{"compound": "Ce2NiPtSn2", "space_group": "Pmc2_1, No. 26", "method": "r2SCAN meta-GGA", "remark": "the magnetic order is undecided", "largest local moment [μ_B]": 0.94, "net magnetization [T]": 0.00, "magnitude of the spin polarisation P at the Fermi energy [%]": 0.00, "energy by which FM order is favored over the best competing order [meV per magnetic atom]": -3}
{"compound": "L12-ordered NiPt3", "method": "r2SCAN meta-GGA", "largest local moment [μ_B]": 1.08, "net magnetization [T]": 0.00, "magnitude of the spin polarisation P at the Fermi energy [%]": 0.00, "energy by which FM order is favored over the best competing order [meV per magnetic atom]": -24}
{"compound": "Mn4Fe3Al", "space_group": "R-3m, No. 166", "method": "r2SCAN meta-GGA", "largest local moment [μ_B]": 3.45, "net magnetization [T]": 1.46, "magnitude of the spin polarisation P at the Fermi energy [%]": 12, "energy by which FM order is favored over the best competing order [meV per magnetic atom]": -82}
{"compound": "CrAu5", "space_group": "Cmmm", "method": "r2SCAN+rVV10", "largest local moment [μ_B]": 3.80, "net magnetization [T]": 0.00, "magnitude of the spin polarisation P at the Fermi energy [%]": 0.00, "energy by which FM order is favored over the best competing order [meV per magnetic atom]": -26}